Calculated properties

ZrTiO4 (I-4m2), +1.6% biaxial strain in the (001) plane, other dimensions held; PBEsol; strain energy: 9.192 meV atom⁻¹; average in-plane stress (tensile positive): 6.909 GPa
CaO8Sc2Si2 (No. 165), biaxially strained by -2.4% in the (0001) plane, cell otherwise fixed; rigid-ion Morse (force field); strain energy: 13.46 meV atom⁻¹; average in-plane stress (tensile positive): -6.542 GPa
Pt4SrZr (No. 216), -0.75% (110) biaxial strain; PET-MAD-S 1.6 (machine-learned potential); strain energy: 1.079 meV atom⁻¹; average in-plane stress (tensile positive): -1.258 GPa
WAsBr, sheet, +1% biaxial strain in its plane; rev-vdW-DF2; strain energy: 2.418 meV atom⁻¹; average in-plane stress σ2D (+ tensile, − compressive): 1.005 N/m